First-principles data

[DFT (r2SCAN)] HfTiPd₂Cu₂In₂ (P4̄m2, #115): reflection dip wavelength λ_dip = 440 nm, dip reflectivity R_dip = 38 %
[hybrid DFT (HSE06)] Mg2SiTe4 (Pnma): calculated band gap = 1.61 eV
[DFT (r2SCAN)] CaIr₃Ge₂ (P6/mmm, #191): average Ca Bader charge = 1.48 e, average Ir Bader charge = -0.78 e, average Ge Bader charge = 0.43 e
[DFT (r2SCAN)] Sr₃Cu₂Fe₂O₅S₂ (I4/mmm, #139): ΔE to next VB (same spin) = 0.00 eV
[r2SCAN shifted to the HSE06 gap] Ca₄Cu₅O₁₀ (Cmme, #67): calculated offset of the absorption onset above the band gap = 0.06 eV, energy at which direct absorption first reaches 10 per micrometre = 1.92 eV, direct optical absorption coefficient α at λ = 589 nm = 14 per μm, maximum theoretical PV efficiency for a 0.5-micrometer-thick absorber (direct absorption only) = 24.1 %
[hybrid DFT (HSE06)] CuPdO₃ (P1̄, #2): maximum magnitude of the atomic-sphere moment μ(Cu) = 0.73 Bohr magnetons
[r2SCAN+rVV10] NaTl₂HoI₆ (R3, #146): ab-plane effective electron mass = 2.5 m_e, effective electron mass in the c direction = 1.2 m_e
[r2SCAN+rVV10 shifted to the HSE06 gap] Bi₂OSF₂ (Pmc2₁, #26): energy at which direct absorption first reaches 1 per micrometre = 3.40 eV, calculated offset of the absorption onset above the band gap = 0.03 eV, energy at which direct absorption first reaches 10 per micrometre = 4.10 eV, direct optical absorption coefficient α at λ = 589 nm = 0.00 per μm, maximum theoretical PV efficiency for a 0.5-micrometer-thick absorber (direct absorption only) = 1.6 %